Computed values

Within DFT-r2SCAN, monoclinic Fe2 O13 Sr2 Ti4 [C2/m, monoclinic] is found to have a calculated E$_g$ sampled on the k-grid (possibly larger than the full-zone gap, set to 0 when less than 0.1 eV) of 1.31 eV.
tetragonal Bi1 In2 Pd4 Sb1 Zr4 [I-4, tetragonal] (ε$_{biax}$ = +1% in the (001) plane) was studied in DFT-HSE06, where its calculated E$_g$^dir equals 0.602 eV, its strain energy equals 2.387 meV atom⁻¹ and its avg. in-plane stress (+ = tension) equals 1.915 GPa.
Within r²SCAN+D3(BJ), orthorhombic H1 Ni1 S2 [Pmn2$_1$, orthorhombic] is found to have a mean atomic volume of 14.2 Å^3/atom.
Within B3PW91, Zn2Cd2SSe3 [P-421m] (on the lattice of Mg2Zn2SSe3) is found to have a calculated E$_g$^dir of 2.422 eV and a median photon energy hν for optical transitions of 6.927 eV.